DFT results

Within DFT (PBEsol), a TiO2/SiO2 superlattice (rutile phase, (110) stacking) (1 and 3 cation planes in turn, stress-free, space group Pmm2, the ideal rutile cell's axes a ≤ b) (remark: not checked against measurements; its symmetry isn't settled; undoped rutile TiO2 comes out much too soft) is found to have a mean polar displacement of Ti along a of 0.000 Å, a mean polar displacement of Ti along b of 0.000 Å, a mean polar displacement of Ti along c of 0.071 Å and an ionic polarization from formal charges of 5.9 μC/cm².

Within DFT (PBEsol), a TiO2/HfO2 superlattice (rutile phase, (100) stacking) (5 and 1 cation planes in turn, stress-free, space group P2, the ideal rutile cell's axes) (remark: not checked against measurements; the rutile cell can't hold a distortion that may lower it; functionals disagree on whether it's polar; undoped rutile TiO2 comes out much too soft) is found to have a mean polar displacement of Ti along a of 0.000 Å, a mean polar displacement of Ti along b of 0.000 Å and a mean polar displacement of Ti along c of 0.113 Å.

a (001) superlattice of perovskite SrTiO3 and SrSnO3 (1 and 1 cation planes in turn, stress-free, space group P1, pseudocubic axes a ≤ b) was studied in DFT-LDA (remark: not checked against measurements; functionals disagree on how polar it is; its symmetry isn't settled; omits the quantum motion that keeps real SrTiO3 non-polar), where its mean polar displacement of Ti along a equals 0.027 Å, its mean polar displacement of Ti along b equals 0.010 Å and its mean polar displacement of Ti along c equals 0.000 Å.

Within DFT (PBEsol), rutile-phase TiO2 containing 2 Y in place of Ti and 1 vacant O site per 8 formula units (lowest arrangement found, (001) film at -2% biaxial strain, space group Imm2, the ideal rutile cell's axes a ≤ b) (remark: not checked against measurements; undoped rutile TiO2 comes out much too soft; includes local shifts around the defects) is found to have a mean polar displacement of Ti along a of 0.085 Å, a mean polar displacement of Ti along b of 0.085 Å, a mean polar displacement of Ti along c of 0.000 Å and an ionic polarization from formal charges of 12.2 μC/cm².

anatase-type TiO2 with Si occupying 1 of the Ti sites in 8 formula units ((101) film at +2% biaxial strain, space group Cm, the ideal anatase cell's axes) was studied in DFT (PBEsol) (remark: not checked against measurements; includes local shifts around the defects), where its mean polar displacement of Ti along a equals 0.004 Å, its mean polar displacement of Ti along b equals 0.000 Å, its mean polar displacement of Ti along c equals 0.010 Å and its ionic polarization from formal charges equals 1.6 μC/cm².

perovskite SrTiO3 with 1 Ba for Sr in 4 formula units ((111) film at -2% biaxial strain, space group Pm, pseudocubic axes a ≤ b ≤ c) was studied in DFT (PBEsol) (remark: not checked against measurements; functionals disagree on how polar it is; for one orientation of the dopants; omits the quantum motion that keeps real SrTiO3 non-polar; includes local shifts around the defects), where its mean polar displacement of Ti along a equals 0.037 Å, its mean polar displacement of Ti along b equals 0.043 Å and its mean polar displacement of Ti along c equals 0.043 Å.

Within DFT (PBEsol), a (100) superlattice of rutile TiO2 and ZrO2 (2 and 2 cation planes in turn, stress-free, space group Pc, the ideal rutile cell's axes) (remark: not checked against measurements; undoped rutile TiO2 comes out much too soft) is found to have a mean polar displacement of Ti along a of 0.000 Å, a mean polar displacement of Ti along b of 0.007 Å and a mean polar displacement of Ti along c of 0.241 Å.

La/Cl co-substituted rutile TiO2 (1 Ti-site La and 1 O-site Cl per 8 f.u.) (lowest arrangement found, stress-free, space group Imm2, the ideal rutile cell's axes a ≤ b) was studied in DFT (PBEsol) (remark: not checked against measurements; undoped rutile TiO2 comes out much too soft; includes local shifts around the defects), where its mean polar displacement of Ti along a equals 0.102 Å, its mean polar displacement of Ti along b equals 0.102 Å and its mean polar displacement of Ti along c equals 0.000 Å.

Within r²SCAN+rVV10, a rutile cell of 8 TiO2 formula units with 1 Ti replaced with Al and 1 H inserted interstitially (lowest arrangement found, (110) film clamped to the lattice of RuO2, space group P1, the ideal rutile cell's axes a ≤ b) (remark: not checked against measurements; undoped rutile TiO2 comes out much too soft; includes local shifts around the defects) is found to have a mean polar displacement of Ti along a of 0.021 Å, a mean polar displacement of Ti along b of 0.019 Å and a mean polar displacement of Ti along c of 0.127 Å.

defective SrTiO3 in the perovskite structure with 2 H_int and 1 strontium vacancy per 8-formula-unit cell (lowest arrangement found, stress-free, space group Pm, pseudocubic axes a ≤ b ≤ c) was studied in DFT-LDA (remark: not checked against measurements; omits the quantum motion that keeps real SrTiO3 non-polar; includes local shifts around the defects), where its mean polar displacement of Ti along a equals 0.040 Å, its mean polar displacement of Ti along b equals 0.000 Å and its mean polar displacement of Ti along c equals 0.116 Å.

Within r²SCAN+rVV10, anatase TiO2 with 1 Ce for Ti in 8 formula units (stress-free, space group Cmm2, the ideal anatase cell's axes a ≤ b) (remark: not checked against measurements; functionals give different space groups; includes local shifts around the defects) is found to have a mean polar displacement of Ti along a of 0.000 Å, a mean polar displacement of Ti along b of 0.000 Å and a mean polar displacement of Ti along c of 0.055 Å.

a rutile cell of 8 TiO2 formula units with 1 Ti replaced with Al and 1 H inserted interstitially (lowest arrangement found, (001) film at 0% biaxial strain, space group P1, the ideal rutile cell's axes a ≤ b) was studied in r²SCAN+rVV10 (remark: not checked against measurements; undoped rutile TiO2 comes out much too soft; includes local shifts around the defects), where its mean polar displacement of Ti along a equals 0.041 Å, its mean polar displacement of Ti along b equals 0.003 Å, its mean polar displacement of Ti along c equals 0.048 Å and its ionic polarization from formal charges equals 10.6 μC/cm².

anatase TiO2:Al (2 Al replacing Ti, 1 O vacancy, 16-formula-unit cell) (one quasi-random cell, stress-free, space group P1, the ideal anatase cell's axes a ≤ b) was studied in r²SCAN+rVV10 (remark: not checked against measurements; includes local shifts around the defects), where its mean polar displacement of Ti along a equals 0.010 Å, its mean polar displacement of Ti along b equals 0.029 Å, its mean polar displacement of Ti along c equals 0.025 Å and its ionic polarization from formal charges equals 5.2 μC/cm².

Within DFT (PBEsol), P/N co-substituted rutile TiO2 (1 Ti-site P and 1 O-site N per 8 f.u.) (lowest arrangement found, stress-free, space group P1, the ideal rutile cell's axes a ≤ b) (remark: not checked against measurements; undoped rutile TiO2 comes out much too soft; includes local shifts around the defects) is found to have a mean polar displacement of Ti along a of 0.005 Å, a mean polar displacement of Ti along b of 0.018 Å and a mean polar displacement of Ti along c of 0.021 Å.

TiO2:Hf (rutile, 1 Hf_Ti in 8 f.u.) ((101) film clamped to the lattice of SnO2, space group P1, the ideal rutile cell's axes) was studied in DFT (PBEsol) (remark: not checked against measurements; for one orientation of the dopants; undoped rutile TiO2 comes out much too soft; includes local shifts around the defects), where its mean polar displacement of Ti along a equals 0.033 Å, its mean polar displacement of Ti along b equals 0.034 Å and its mean polar displacement of Ti along c equals 0.014 Å.

perovskite-phase SrTiO3 ((001) film at -1% biaxial strain, space group I4cm, pseudocubic axes a ≤ b) was studied in DFT (PBEsol) (remark: not checked against measurements; functionals disagree on how polar it is; omits the quantum motion that keeps real SrTiO3 non-polar), where its mean polar displacement of Ti along a equals 0.000 Å, its mean polar displacement of Ti along b equals 0.000 Å and its mean polar displacement of Ti along c equals 0.080 Å.

anatase-phase TiO2 with 1 Ti replaced by Mg and 2 O replaced by F in a cell of 16 formula units (lowest arrangement found, stress-free, space group C2, the ideal anatase cell's axes a ≤ b) was studied in DFT (PBEsol) (remark: not checked against measurements; includes local shifts around the defects), where its mean polar displacement of Ti along a equals 0.008 Å, its mean polar displacement of Ti along b equals 0.008 Å, its mean polar displacement of Ti along c equals 0.000 Å and its ionic polarization from formal charges equals 2.2 μC/cm².

rutile-phase TiO2 containing 2 Al in place of Ti and 1 vacant O site per 16 formula units (lowest arrangement found, (101) film clamped to the lattice of RuO2, space group P1, the ideal rutile cell's axes) was studied in DFT-LDA (remark: not checked against measurements; the rutile cell can't hold a distortion that may lower it; for one orientation of the dopants; undoped rutile TiO2 comes out much too soft; includes local shifts around the defects), where its mean polar displacement of Ti along a equals 0.034 Å, its mean polar displacement of Ti along b equals 0.032 Å and its mean polar displacement of Ti along c equals 0.000 Å.

Within DFT (PBEsol), perovskite-phase SrTiO3 with Ca occupying 4 of the Sr sites in 8 formula units (one quasi-random cell, (110) film clamped to the lattice of SrRuO3, space group P1, pseudocubic axes a ≤ b) (remark: not checked against measurements; the perovskite cell's tilts and polarity may come from its cation order; functionals give different space groups; for one orientation of the dopants; omits the quantum motion that keeps real SrTiO3 non-polar; includes local shifts around the defects) is found to have a mean polar displacement of Ti along a of 0.028 Å, a mean polar displacement of Ti along b of 0.162 Å and a mean polar displacement of Ti along c of 0.028 Å.

Sc/V co-substituted anatase TiO2 with 1 Sc and 1 V on the Ti sublattice per 16 f.u. (lowest arrangement found, stress-free, space group P1, the ideal anatase cell's axes a ≤ b) was studied in DFT (PBEsol) (remark: not checked against measurements; includes local shifts around the defects), where its mean polar displacement of Ti along a equals 0.007 Å, its mean polar displacement of Ti along b equals 0.004 Å and its mean polar displacement of Ti along c equals 0.001 Å.

Within r²SCAN+rVV10, anatase TiO2:Ca (1 Ca replacing Ti, 1 O vacancy, 8-formula-unit cell) (lowest arrangement found, stress-free, space group Cm, the ideal anatase cell's axes a ≤ b) (remark: not checked against measurements; the anatase cell is probably only metastable; includes local shifts around the defects) is found to have a mean polar displacement of Ti along a of 0.000 Å, a mean polar displacement of Ti along b of 0.028 Å and a mean polar displacement of Ti along c of 0.006 Å.

anatase-phase TiO2 in which 1 N and 1 F replace O atoms in a cell of 16 formula units (lowest arrangement found, stress-free, space group Pmm2, the ideal anatase cell's axes a ≤ b) was studied in DFT (PBEsol) (remark: not checked against measurements; includes local shifts around the defects), where its mean polar displacement of Ti along a equals 0.000 Å, its mean polar displacement of Ti along b equals 0.000 Å, its mean polar displacement of Ti along c equals 0.010 Å and its ionic polarization from formal charges equals 1.9 μC/cm².

anatase-type TiO2 with Te occupying 4 of the Ti sites in 8 formula units (one quasi-random cell, stress-free, space group P1, the ideal anatase cell's axes a ≤ b) was studied in DFT (PBEsol) (remark: not checked against measurements; the anatase cell is partly reconstructed; functionals give different forms of the anatase cell; includes local shifts around the defects), where its mean polar displacement of Ti along a equals 0.321 Å, its mean polar displacement of Ti along b equals 0.072 Å and its mean polar displacement of Ti along c equals 0.239 Å.

Within DFT-LDA, perovskite CaTiO3 ((110) film clamped to the lattice of SrRuO3, space group Pna21, pseudocubic axes a ≤ b) (remark: not checked against measurements) is found to have a mean polar displacement of Ti along a of 0.000 Å, a mean polar displacement of Ti along b of 0.000 Å and a mean polar displacement of Ti along c of 0.098 Å.